Simulation summary

formula, symmetry, theory, result, experiment
orthorhombic V3GaN (vanadium gallium nitride), "Cmcm, No. 63", r2SCAN meta-GGA, density 6.63 g/cm³; energy above competing phases 5 meV/atom; cohesive energy 5.09 eV/atom; states at Fermi level 0.49 per eV per atom, -
tetragonal CuGa2AsS2, "I-4m2, No. 119", r2SCAN meta-GGA, density 4.74 g/cm³; energy above competing phases 39 meV/atom; cohesive energy 3.65 eV/atom, -
monoclinic NbSbO5, "Cc, No. 9", r2SCAN meta-GGA, density 4.76 g/cm³; energy above competing phases 170 meV/atom; cohesive energy 5.32 eV/atom, -
tetragonal NaMn2Ge2 (sodium manganese germanide), "I4/mmm, No. 139", r2SCAN meta-GGA, density 4.91 g/cm³; energy above competing phases 26 meV/atom; cohesive energy 3.23 eV/atom; states at Fermi level 0.43 per eV per atom, -
orthorhombic CeBN, "Cmcm, No. 63", r2SCAN meta-GGA, density 7.20 g/cm³; energy above competing phases -7 meV/atom; cohesive energy 6.33 eV/atom; states at Fermi level 0.64 per eV per atom, -
hexagonal intermetallic LaAu2Al3, "P6/mmm, No. 191", r2SCAN meta-GGA, density 8.63 g/cm³; energy above competing phases 46 meV/atom; cohesive energy 4.30 eV/atom; states at Fermi level 0.28 per eV per atom, -
tetragonal Ag2HgSiTe4, "I-4, No. 82", r2SCAN+rVV10, density 6.39 g/cm³; cohesive energy 2.84 eV/atom, -
hexagonal Ti2Co12P7 (titanium cobalt phosphide), "P-6, No. 174", r2SCAN meta-GGA, density 7.29 g/cm³; energy above competing phases -5 meV/atom; cohesive energy 4.93 eV/atom; states at Fermi level 0.40 per eV per atom, -
tetragonal CaMnSi (calcium manganese silicide), "P4/nmm, No. 129", r2SCAN meta-GGA, density 3.29 g/cm³; energy above competing phases -68 meV/atom; cohesive energy 3.85 eV/atom, -
orthorhombic intermetallic Mn5Co6Ga, "Cmmm, No. 65", r2SCAN meta-GGA, density 8.45 g/cm³; energy above competing phases 53 meV/atom; cohesive energy 4.09 eV/atom; states at Fermi level 0.59 per eV per atom, -
monoclinic Hf2Ti2C3 (hafnium titanium carbide), "C2/m, No. 12", r2SCAN meta-GGA, density 8.91 g/cm³; energy above competing phases 13 meV/atom; cohesive energy 7.38 eV/atom; states at Fermi level 0.34 per eV per atom, -
tetragonal LaRhPdGe2 (lanthanum rhodium palladium germanide), "P4/nmm, No. 129", r2SCAN meta-GGA, density 8.63 g/cm³; energy above competing phases 2 meV/atom; cohesive energy 5.17 eV/atom; states at Fermi level 0.41 per eV per atom, -
orthorhombic CN, "Pnnm, No. 58", r2SCAN meta-GGA, density 3.51 g/cm³; energy above competing phases 421 meV/atom, -
pyrite-type NiSe2, "Pa-3, No. 205", r2SCAN meta-GGA, density 6.55 g/cm³; energy above competing phases -36 meV/atom; cohesive energy 3.56 eV/atom, density = 6.7948 g/cm³ (300 K)
cubic ordered Hf0.75Zr0.25C, "Pm-3m, No. 221", DFT (PBEsol), density 11.34 g/cm³; energy above competing phases 3 meV/atom; states at Fermi level 0.14 per eV per atom, -
triclinic Fe7Ti5O18 (iron titanium oxide), "P1, No. 1", r2SCAN+U+rVV10, density 4.87 g/cm³; energy above competing phases 10 meV/atom, -